DFT results

* tetragonal aluminum niobium oxide (AlNbO4) [P-4m2, No. 115]: PBEsol (remark: doubtful: the cell is unstable against strain in DFT) elastic constant C11 383.3 GPa, elastic constant C12 272.4 GPa, elastic constant C13 75.09 GPa, elastic constant C33 288.2 GPa, elastic constant C44 -710.6 GPa
* B2 MgLa [Pm-3m]: PET-OMAD-S (machine-learned potential) elastic constant C11 32.82 GPa, elastic constant C12 33.81 GPa, elastic constant C44 27.85 GPa